Computed values

According to hybrid DFT (HSE06), orthorhombic Rb3AuSn4 (100) [Pmmn, orthorhombic] (10.6-Å-thick slab) has an ionisation energy of 3.16 eV. At the hybrid DFT (HSE06) level, nitrogen replacing oxygen (3-fold site) in monoclinic LaAlGeO5 [C2/c, monoclinic] (1/20 substitution) shows a computed largest spacing between adjacent energy levels near the Fermi level of 2.883 eV, a computed E_gap (HOMO-LUMO) of 2.883 eV, a M_tot per cell of 1 μ_B and a highest spin moment of any atom of 0.661 μ_B. According to DFT-PBEsol, tetragonal WMo2Al [P4_2/mmc, tetragonal] has a computed band gap Eg of 0.00 eV. According to DFT (r2SCAN), tetragonal MgAg2SiS4 (100) [I-42m, tetragonal] (11.0-Å-thick slab) has a computed direct band gap of 2.210 eV.